[transition-state theory on optB88-vdW//r2SCAN+rVV10] bare Ru(0001), reaction Ru(tmm)(CO)3 → Ru(tmm)(CO)2* + CO* (Ru(tmm)(CO)3 = tricarbonyl(trimethylenemethane)ruthenium) at a full inhibitor layer of octylphosphonic acid (bound by OctPO3H2 → PC8H18O3* + ½ H2; 5.7 per nm²), 1.57 nm² cell, gas at 10 Pa (remark: not checked against measurements; a surface atom is drawn up, over an unknown barrier; an inhibitor lifts off the surface, over an unknown barrier; from a constrained structure, not a true saddle; includes a rearrangement of the surface; other bonds change too; the final products' energy is unknown; the top may be a constrained point on the way into the layer; with estimated vibrations): log₁₀ of the net reaction rate per surface site (s⁻¹) at 150 °C, side reactions ignored = -83.6, log₁₀ of the net reaction rate per surface site (s⁻¹) at 250 °C, side reactions ignored = -67.9, log₁₀ of the net reaction rate per surface site (s⁻¹) at 350 °C, side reactions ignored = -57.2
[transition-state theory on ωB97M-V//r2SCAN+rVV10] amorphous HfO2 with 6.7 OH per nm², reaction [C6H4N3]* + Hf(NMe2)4 → NMe2* + [C6H4N3]Hf(NMe2)3* (Hf(NMe2)4 = tetrakis(dimethylamido)hafnium) at a full inhibitor layer of benzotriazole (bound by benzotriazole + OH* → C6H4N3* + H2O; 4.2 per nm²), less one molecule per cell,, 1.19 nm² cell, gas at 10 Pa (remark: not checked against measurements; from a constrained structure, not a true saddle; in the adsorbed product the ligand only bridges to the surface; one patch of a glass that a learned potential made; the product can fall back, so it assumes a further step that takes 1 s; the top is only an upper limit; the top may be a constrained point on the way into the layer; the top of the way in, as none of the reaction's own was located; with estimated vibrations): log₁₀ of the net reaction rate per surface site (s⁻¹) at 150 °C, side reactions ignored = -7.9, log₁₀ of the net reaction rate per surface site (s⁻¹) at 250 °C, side reactions ignored = -9.7, log₁₀ of the net reaction rate per surface site (s⁻¹) at 350 °C, side reactions ignored = -11.5
[transition-state theory on optB88-vdW//r2SCAN+rVV10] W(110) + (2×1)-O(3-fold hollow) at θ = 1/2, reaction Hf(NMe2)4 → C8H23HfN4* + H* (by C-H scission, on the surface's metal atoms; Hf(NMe2)4 = tetrakis(dimethylamido)hafnium) at a full inhibitor layer of butanethiol (bound by BuSH → C4H9S* + ½ H2; 5.3 per nm²), less one molecule per cell,, 10 Pa gas pressure, 1.70 nm² cell (remark: not checked against measurements; a product has no bond to the surface, and might desorb; assumes that the H is carried off; the reference layer relaxed to a lower form; with estimated vibrations): log₁₀ of the net reaction rate per surface site (s⁻¹) at 150 °C, side reactions ignored = -22.0, log₁₀ of the net reaction rate per surface site (s⁻¹) at 250 °C, side reactions ignored = -19.1, log₁₀ of the net reaction rate per surface site (s⁻¹) at 350 °C, side reactions ignored = -17.2
[transition-state theory on rev-vdW-DF2//r2SCAN+rVV10] amorphous SiO2 with 4.1×10¹⁴ OH/cm², reaction O-H* + Co(iPr-amd)2 → O-Co(iPr-amd)* + HiPr-amd (Co(iPr-amd)2 = bis(N,N'-diisopropylacetamidinato)cobalt), 10 Pa gas pressure, 1.45 nm² cell (remark: this method missed its lab check on sticking probabilities; from a constrained structure, not a true saddle; its electronic state is in doubt; one patch of a glass that a learned potential made; the slab has a lower form; with estimated vibrations): log₁₀ of the net reaction rate per surface site (s⁻¹) at 150 °C, side reactions ignored = 0.2, log₁₀ of the net reaction rate per surface site (s⁻¹) at 250 °C, side reactions ignored = -1.3, log₁₀ of the net reaction rate per surface site (s⁻¹) at 350 °C, side reactions ignored = -2.4, log₁₀ of the net reaction rate per surface site (s⁻¹) at 450 °C, side reactions ignored = -3.1
[transition-state theory on rev-vdW-DF2//r2SCAN+rVV10] amorphous Al2O3 with 7.2×10¹⁴ OH/cm², reaction [C6H5FN]* + MoCl5 → Cl* + [C6H5FN]MoCl4 at a full inhibitor layer of FC6H4NH2 (bound by FC6H4NH2 + OH* → C6H5NF* + H2O; 3.6 per nm²), 10 Pa gas pressure, 1.11 nm² cell (remark: not checked against measurements; from a constrained structure, not a true saddle; in the adsorbed product the ligand only bridges to the surface; one patch of a glass that a learned potential made; the adsorbed precursor is ionized, so this holds only at about one per cell; the constraint may raise the top; the slab has a lower form; with estimated vibrations): log₁₀ of the net reaction rate per surface site (s⁻¹) at 250 °C, side reactions ignored = -11.1, log₁₀ of the net reaction rate per surface site (s⁻¹) at 400 °C, side reactions ignored = -9.1, log₁₀ of the net reaction rate per surface site (s⁻¹) at 550 °C, side reactions ignored = -7.9
[transition-state theory on rev-vdW-DF2//r2SCAN+rVV10] β-Si3N4(0001) with 6.0 OH/nm² and 6.0 NH/nm², reaction O-H* + Ru(C6H6)(chd) → O-Ru(chd)(C6H6·H)* (Ru(C6H6)(chd) = (benzene)(1,3-cyclohexadiene)ruthenium), 10 Pa gas pressure, 1.50 nm² cell (remark: this method missed its lab check on sticking probabilities; a lower path may exist; the product can fall back, so it assumes a further step that takes 1 s; the slab has a lower form; with estimated vibrations): log₁₀ of the net reaction rate per surface site (s⁻¹) at 150 °C, side reactions ignored = -21.3, log₁₀ of the net reaction rate per surface site (s⁻¹) at 250 °C, side reactions ignored = -20.2, log₁₀ of the net reaction rate per surface site (s⁻¹) at 350 °C, side reactions ignored = -19.3, log₁₀ of the net reaction rate per surface site (s⁻¹) at 450 °C, side reactions ignored = -18.7
[transition-state theory on r2SCAN+rVV10] amorphous Si2N2O slab bearing NH2 (1.7 nm⁻²), OH (3.4 nm⁻²) and NH (3.4 nm⁻²), reaction N-H* + Ru(PhEt)(Et-chd) → N-Ru(Et-chd)(PhEt·H)* (Ru(PhEt)(Et-chd) = (1-ethyl-1,4-cyclohexadiene)(ethylbenzene)ruthenium), 10 Pa gas pressure, 1.18 nm² cell (remark: this method missed its lab check on sticking probabilities; a lower path may exist; crowded by its periodic images; its edge-sharing tetrahedra may be unusually reactive; one patch of a glass that a learned potential made; the product can fall back, so it assumes a further step that takes 1 s; the slab has a lower form; with estimated vibrations): log₁₀ of the net reaction rate per surface site (s⁻¹) at 150 °C, side reactions ignored = -21.0, log₁₀ of the net reaction rate per surface site (s⁻¹) at 250 °C, side reactions ignored = -20.1, log₁₀ of the net reaction rate per surface site (s⁻¹) at 350 °C, side reactions ignored = -19.5, log₁₀ of the net reaction rate per surface site (s⁻¹) at 450 °C, side reactions ignored = -19.0
[transition-state theory on rev-vdW-DF2//r2SCAN+rVV10] clean (100) surface of copper, reaction Hf(NMe2)4 → Hf(NMe2)3* + NMe2* (Hf(NMe2)4 = tetrakis(dimethylamido)hafnium) at a full inhibitor layer of butanethiol (bound by BuSH → C4H9S* + ½ H2; 5.9 per nm²), less one molecule per cell,, 10 Pa gas pressure, 1.01 nm² cell (remark: not checked against measurements; a surface atom is drawn up, over an unknown barrier; from a constrained structure, not a true saddle; its electronic state is in doubt; the final products' energy is unknown; the reference layer relaxed to a lower form; with estimated vibrations): log₁₀ of the net reaction rate per surface site (s⁻¹) at 150 °C, side reactions ignored = -49.4, log₁₀ of the net reaction rate per surface site (s⁻¹) at 250 °C, side reactions ignored = -41.0, log₁₀ of the net reaction rate per surface site (s⁻¹) at 350 °C, side reactions ignored = -35.2
[transition-state theory on optB88-vdW//r2SCAN+rVV10] bare Co(0001), reaction C2H3O2* + H2O → AcOH + OH* at a full inhibitor layer of acetic acid (bound by AcOH → C2H3O2* + ½ H2; 6.8 per nm²), 1.47 nm² cell, gas at 10 Pa (remark: r2SCAN+rVV10 missed its lab check on layers' densities and losses; an upper limit; from a constrained structure, not a true saddle; other bonds change too; with estimated vibrations): log₁₀ of the net reaction rate per surface site (s⁻¹) at 150 °C, side reactions ignored = 2.2, log₁₀ of the net reaction rate per surface site (s⁻¹) at 250 °C, side reactions ignored = 2.4, log₁₀ of the net reaction rate per surface site (s⁻¹) at 350 °C, side reactions ignored = 2.5, log₁₀ of the net reaction rate per surface site (s⁻¹) at 450 °C, side reactions ignored = 2.7
[transition-state theory on optB88-vdW//r2SCAN+rVV10] Mo(110) + (2×1)-O(3-fold hollow) at θ = 1/2, reaction [C4H9S]* + MoCl5 → Cl* + [C4H9S]MoCl4* at a full inhibitor layer of butanethiol (bound by BuSH → C4H9S* + ½ H2; 5.0 per nm²), less one molecule per cell,, 10 Pa gas pressure, 1.82 nm² cell (remark: not checked against measurements; each molecule is taken to wait as the bound ion; from a constrained structure, not a true saddle; the adsorbed precursor is ionized, so this holds only at about one per cell; the product can fall back, so it assumes a further step that takes 1 s; the reference layer relaxed to a lower form; the top may be a constrained point on the way into the layer; with estimated vibrations): log₁₀ of the net reaction rate per surface site (s⁻¹) at 250 °C, side reactions ignored = -2.2, log₁₀ of the net reaction rate per surface site (s⁻¹) at 400 °C, side reactions ignored = -4.2, log₁₀ of the net reaction rate per surface site (s⁻¹) at 550 °C, side reactions ignored = -6.0
[transition-state theory on r2SCAN+rVV10] clean (100) surface of TiN, reaction Mo(CO)6 → Mo(CO)5* + CO* at a full inhibitor layer of aniline (bound by aniline → C6H6N* + ½ H2; 4.5 per nm²), less one molecule per cell,, 10 Pa gas pressure, 1.78 nm² cell (remark: not checked against measurements; its electronic state is in doubt; the product can fall back, so it assumes a further step that takes 1 s; with estimated vibrations): log₁₀ of the net reaction rate per surface site (s⁻¹) at 150 °C, side reactions ignored = -19.1, log₁₀ of the net reaction rate per surface site (s⁻¹) at 250 °C, side reactions ignored = -18.5, log₁₀ of the net reaction rate per surface site (s⁻¹) at 350 °C, side reactions ignored = -18.0
[transition-state theory on r2SCAN+rVV10] amorphous MoO3 with 4.1 OH per nm² (a model of molybdenum's native oxide), carrying the product of O-H* + MoCl5 → O-MoCl4* + HCl (with that O pulled off the surface), reaction MoOCl4* + H2 → MoHOCl3* + HCl, 10 Pa gas pressure, 1.46 nm² cell (remark: not checked against measurements; an approximate top, which may be no true saddle; one patch of a glass that a learned potential made; the precursor's own reaction is doubtful; with estimated vibrations): log₁₀ of the net reaction rate per surface site (s⁻¹) at 150 °C, side reactions ignored = -12.6, log₁₀ of the net reaction rate per surface site (s⁻¹) at 250 °C, side reactions ignored = -9.4, log₁₀ of the net reaction rate per surface site (s⁻¹) at 350 °C, side reactions ignored = -7.3, log₁₀ of the net reaction rate per surface site (s⁻¹) at 450 °C, side reactions ignored = -5.7
[transition-state theory on optB88-vdW//r2SCAN+rVV10] wz-CoO(0001) with 5.7 bridging OH nm⁻², as a model of the native oxide on cobalt, reaction Mo(C6H6)2 → Mo(C6H6)* + C6H6, 10 Pa gas pressure, 1.40 nm² cell (remark: r2SCAN+rVV10 missed its lab check on sticking probabilities; a lower path may exist; a structure isn't fully relaxed; this method nearly closes the oxide's gap): log₁₀ of the net reaction rate per surface site (s⁻¹) at 150 °C, side reactions ignored = 0.6, log₁₀ of the net reaction rate per surface site (s⁻¹) at 250 °C, side reactions ignored = 0.5, log₁₀ of the net reaction rate per surface site (s⁻¹) at 350 °C, side reactions ignored = 0.5, log₁₀ of the net reaction rate per surface site (s⁻¹) at 450 °C, side reactions ignored = 0.5
[transition-state theory on r2SCAN+rVV10] native-oxide model for ruthenium consisting of a disordered RuO2 layer on Ru(0001) with 3.8 OH per square nanometre, reaction O-H* + Ru(EtCp)2 → O-Ru(EtCp)* + EtCpH (Ru(EtCp)2 = bis(ethylcyclopentadienyl)ruthenium) at a full inhibitor layer of acetic acid (bound by AcOH + OH* → C2H3O2* + H2O; 3.8 per nm²), less one molecule per cell,, 10 Pa gas pressure, 1.57 nm² cell (remark: not checked against measurements; one patch of a glass that a learned potential made; the reference layer relaxed to a lower form; with estimated vibrations): log₁₀ of the net reaction rate per surface site (s⁻¹) at 150 °C, side reactions ignored = -14.9, log₁₀ of the net reaction rate per surface site (s⁻¹) at 250 °C, side reactions ignored = -12.4, log₁₀ of the net reaction rate per surface site (s⁻¹) at 350 °C, side reactions ignored = -10.6
[transition-state theory on r2SCAN+rVV10] bare cubic TaN(100), distorted, reaction Ru(dmbd)(CO)3 → C9H9O3Ru* + H* (by C-H scission, with the H going to the surface's N; Ru(dmbd)(CO)3 = tricarbonyl(2,3-dimethylbutadiene)ruthenium), 10 Pa gas pressure, 1.54 nm² cell (remark: this method missed its lab check on sticking probabilities; a structure isn't fully relaxed; includes a rearrangement of the surface; its electronic state is in doubt; the adsorbed molecule has a nearly broken bond; the ideal slab's distortion is peculiar to this cell; the product can fall back, so it assumes a further step that takes 1 s; with estimated vibrations): log₁₀ of the net reaction rate per surface site (s⁻¹) at 150 °C, side reactions ignored = -12.2, log₁₀ of the net reaction rate per surface site (s⁻¹) at 250 °C, side reactions ignored = -9.7, log₁₀ of the net reaction rate per surface site (s⁻¹) at 350 °C, side reactions ignored = -8.1, log₁₀ of the net reaction rate per surface site (s⁻¹) at 450 °C, side reactions ignored = -6.9
[transition-state theory on optB88-vdW//r2SCAN+rVV10] clean CoSi2(111) surface with Si-Co-Si trilayer termination, reaction HfCl4 → HfCl3* + Cl* at a full inhibitor layer of butanethiol (bound by BuSH → C4H9S* + H*; 3.6 per nm²), 10 Pa gas pressure, 1.10 nm² cell (remark: not checked against measurements; an unconfirmed saddle; the product can fall back, so it assumes a further step that takes 1 s; with estimated vibrations): log₁₀ of the net reaction rate per surface site (s⁻¹) at 150 °C, side reactions ignored = -13.4, log₁₀ of the net reaction rate per surface site (s⁻¹) at 250 °C, side reactions ignored = -13.3, log₁₀ of the net reaction rate per surface site (s⁻¹) at 350 °C, side reactions ignored = -13.3